DFT results

compound; symmetry; method; result
rhombohedral Ti3Nb3Pt2; R32, rhombohedral; DFT (r2SCAN); formation energy -0.62 eV/atom
tetragonal Ni6SiSb; P4/mmm, tetragonal; DFT (r2SCAN); volume 11.5 Å³/atom
hexagonal Ag3GaAl3; P63/m, hexagonal; DFT (r2SCAN); "plasma frequency 5.64 eV; rms Fermi velocity 7.42 ×10⁵ m/s; resistivity times mean free path 12.5 ×10⁻¹⁶ Ω m²; lowest plasma frequency 4.94 eV; highest plasma frequency 6.84 eV; resistivity times mean free path along best axis 9.37 ×10⁻¹⁶ Ω m²"
tetragonal Ca2IrPt3Ga4; P-4m2, tetragonal; DFT (r2SCAN); "electrons per atom (filled shells, Ir 5d) 8.2; band centre from the Fermi level (filled shells, Ir 5d) -2.59 eV; electrons per atom (filled shells, Pt 5d) 9.1; band centre from the Fermi level (filled shells, Pt 5d) -3.72 eV; electrons per atom (filled shells, Ga 4s) 1.3; band centre from the Fermi level (filled shells, Ga 4s) -6.93 eV"
tetragonal Na2Ni(NH3)2(NH2)4; I4/m, tetragonal; r2SCAN+rVV10; "mean Bader basin volume (Na) 8.7 Å³; mean Bader basin volume (Ni) 14.0 Å³; mean Bader basin volume (N) 17.3 Å³; mean Bader basin volume (H) 4.4 Å³"
tetragonal YTi2Nb; P4/mmm, tetragonal; DFT (r2SCAN); "reflectance (450 nm) 53 %; reflectance (550 nm) 52 %; reflectance (633 nm) 53 %; reflectance (650 nm) 53 %"
triclinic C26H40O2; P-1, triclinic; r2SCAN+rVV10; "elastic constant (C45) 2.4 GPa; elastic constant (C46) -0.3 GPa; elastic constant (C56) -6.3 GPa"
C8H6BrNS2; P21; r2SCAN+rVV10; formation energy 0.03 eV/atom
Sr3Ir4Al4; I-43m; DFT (r2SCAN); "quadrupole coupling size (Al) 14.0 MHz; highest NQR line (Al) 4.20 MHz"
trigonal Li2CeI6; P-31m, trigonal; r2SCAN+SOC; "valence spin splitting 0.00 meV; valence spin splitting coefficient α 0.00 eV Å; conduction spin splitting 0.00 meV; conduction spin splitting coefficient α 0.00 eV Å"
Li3CuNp2Se6; C2/m; DFT (r2SCAN); "electrons per atom (filled shells, Cu 3d) 9.8; band centre from the valence band top (filled shells, Cu 3d) -1.23 eV; electrons per atom (filled shells, Np 6d) 2.3; electrons per atom (filled shells, Np 5f) 3.9; band centre from the valence band top (filled shells, Np 5f) -1.29 eV; electrons per atom (filled shells, Se 4p) 4.7"
monoclinic Er2Mo3Si4; P21/c, monoclinic; DFT (r2SCAN); resistivity times mean free path along worst axis 65.5 ×10⁻¹⁶ Ω m²
Zr2O3; Pnma; hybrid DFT (HSE06); calculated band gap 0.67 eV
monoclinic Y2Ir2Zn; C2/c, monoclinic; DFT (r2SCAN); "absorption of a small sphere in water (400 to 700 nm) 14 μm²/μm³; absorption of a small sphere in water (700 to 1350 nm) 5.0 μm²/μm³"
monoclinic Cs2Ag2PbBr6; C2/m, monoclinic; r2SCAN+rVV10; "electrons per atom (filled shells, Pb 6p) 1.4; electrons per atom (filled shells, Br 4p) 5.6; band centre from the valence band top (filled shells, Br 4p) -2.03 eV"
orthorhombic Y4InSn3; Pmm2, orthorhombic; DFT (r2SCAN); "electrons per atom (filled shells, Sn 5s) 1.3; band centre from the Fermi level (filled shells, Sn 5s) -7.66 eV; electrons per atom (filled shells, Sn 5p) 3.0; band centre from the Fermi level (filled shells, Sn 5p) -2.44 eV"